First-principles data

TM predicts that a (100)-oriented SrMg₂In₆ surface (Immm, #71) (film 8.9 angstroms in thickness) (remark: doubtful: it includes the strain energy of another functional's geometry) has a specific surface energy of 0.76 J/m².
HSE06+D3 gives SiSTe (P2₁/c, #14) a calculated smallest direct gap of 2.913 eV.